| crystal | case | method | remark | net areal density of Mo atoms added per cycle at 200 °C [atoms/nm²] | net areal density of Mo atoms added per cycle at 300 °C [atoms/nm²] | net areal density of Mo atoms added per cycle at 400 °C [atoms/nm²] |
|---|---|---|---|---|---|---|
| thermal atomic layer deposition of molybdenum on Mo(110) from sequential pulses of bis(toluene)molybdenum and CH3CH2OH | doses: 10 Pa for 2 s then 100 Pa for 10 s, with 5 s purges | a mean-field microkinetic model on rev-vdW-DF2 (worse than guessing on published processes) | this model missed its lab check; the model has no sink for the precursor's carbon, so any that stays limits growth; no growth of Mo, with solid C favoured; that may be false, as this functional puts deposition too far uphill | 0.00 | 0.00 | 0.00 |